Compound & Space group & System & Theory & Remark & Result & experiment \\
\hline
CsNdS$_{2}$ & No. 166 & - & HSE06 hybrid DFT & 4f levels left out & calculated least direct gap 3.42 eV; calculated band gap with spin-orbit coupling 2.94 eV & - \\
WTe$_{3}$O$_{12}$ (1 $\bar{1}$ 1) & No. 2 & - & r2SCAN meta-GGA & may be polar & surface energy 1.25 J/m² & - \\
SnMoO$_{4}$ & No. 198 & - & r2SCAN+U+rVV10 & - & volume 15.6 Å³ per atom & - \\
Mg$_{2}$HgF$_{6}$ & No. 136 & - & r2SCAN meta-GGA & - & bulk modulus 95 GPa & - \\
BePo & No. 186 & - & r2SCAN meta-GGA & - & density 7.16 g/cm³; energy above competing phases 6 meV/atom; cohesive energy 3.11 eV/atom & BePo (sphalerite, F-43m): density = 7.3 g/cm³ \\
Ti$_{6}$MnCu$_{4}$Cd$_{2}$ (0 0 1) & No. 139 & - & r2SCAN meta-GGA & - & adsorption energy of H by r2SCAN -0.85 eV & - \\
SrSeO$_{3}$ (1 0 $\bar{1}$) & No. 14 & - & r2SCAN+rVV10 & - & semilocal electron affinity 1.27 eV; semilocal ionisation energy 6.12 eV & - \\
Sr$_{3}$PbSe$_{4}$ & No. 139 & - & r2SCAN+rVV10 & - & density 5.43 g/cm³; energy above competing phases 1 meV/atom; cohesive energy 4.43 eV/atom & - \\
ReRuAlSi2 & Cmcm & - & r2SCAN meta-GGA & - & bulk modulus 234 GPa & - \\
Zn$_{12}$InHfTi$_{4}$O$_{7}$N$_{11}$ & No. 7 & - & r2SCAN meta-GGA & - & formation energy -1.22 eV per atom & - \\
Lu$_{5}$Si$_{4}$ & No. 14 & - & r2SCAN meta-GGA & - & net magnetic moment 0.03 μB per atom & - \\
LaZr35 & P-6m2 & - & r2SCAN meta-GGA & - & shear modulus 38 GPa; Young's modulus 100 GPa & - \\
scheelite-type TlTcO$_{4}$ (1 0 1) & - & - & band alignment in G0W0 (on r2SCAN's bands) & - & ionisation energy by G0W0 at the most stable face 7.25 eV; electron affinity by G0W0 3.24 eV & - \\
BaMgIr & P4/nmm & - & r2SCAN meta-GGA & - & net magnetic moment 0.00 μB per atom & - \\
Mg$_{2}$TeSe & No. 160 & - & HSEsol & - & net magnetic moment 0.00 μB per atom & - \\
Ti$_{3}$ZnO (0 0 1) & No. 63 & - & r2SCAN meta-GGA & - & surface energy 2.03 J/m² & - \\
AgCuO$_{2}$ & No. 166 & neutral V$_{\mathrm{O}}$ defect & r2SCAN meta-GGA & - & change of the net moment by a vacancy 3.98 μB & - \\
Zr$_{5}$TaNi$_{6}$ & No. 38 & - & r2SCAN meta-GGA & - & volume 16.2 Å³ per atom & - \\
Co$_{2}$OsAl$_{3}$ & No. 164 & - & r2SCAN meta-GGA & - & shear modulus 135 GPa; Young's modulus 332 GPa & - \\
YV$_{6}$S$_{8}$ & No. 10 & - & r2SCAN meta-GGA & - & formation energy -1.46 eV per atom & - \\
Zr5As3O & P63/mcm & (10-11) surface & r2SCAN meta-GGA & - & surface energy 1.36 J/m² & - \\
Cd$_{4}$SeS$_{3}$ (1 0 0) & No. 31 & - & r2SCAN+rVV10 & - & surface energy 0.52 J/m² & - \\
K$_{2}$SeO$_{3}$ & No. 164 & - & r2SCAN meta-GGA & - & volume 19.1 Å³ per atom & - \\
CaMg$_{4}$O$_{5}$ & No. 12 & - & r2SCAN meta-GGA & - & net magnetic moment 0.00 μB per atom & - \\
Au$_{2}$SiS$_{3}$ & No. 2 & gap: HSE06, wavelength: 589, thickness: 500 & r2SCAN+rVV10 with independent particles and HSE06's gap, at 589 nm & - & refractive index at 589 nm, if that lies below the direct gap 2.47; birefringence at 589 nm, if that lies below the direct gap 0.142 & - \\
NbZn2Al & P4/mmm & (111) surface & r2SCAN meta-GGA & - & work function 4.58 eV & - \\
Ti$_{5}$Al$_{7}$ (1 1 $\bar{1}$) & No. 12 & - & r2SCAN meta-GGA & - & surface energy 1.69 J/m² & - \\
In4SnBi2Te & Cm & - & r2SCAN+rVV10 & - & density 8.03 g/cm³; energy above competing phases 62 meV/atom; cohesive energy 2.77 eV/atom; states at Fermi level 0.40 per eV per atom & - \\
GaAl$_{3}$Sb$_{4}$ & No. 215 & - & HSE06 hybrid DFT & - & calculated least direct gap 1.34 eV; calculated band gap with spin-orbit coupling 0.90 eV & - \\
RbBO$_{2}$ & No. 62 & - & r2SCAN+rVV10 & - & density 3.41 g/cm³; cohesive energy 5.64 eV/atom & - \\
Ti$_{2}$RuOs (2 2 1) & No. 225 & - & r2SCAN meta-GGA & - & work function 3.99 eV & - \\
ScZr$_{7}$C$_{8}$ & No. 225 & - & r2SCAN meta-GGA & - & bulk modulus 221 GPa & - \\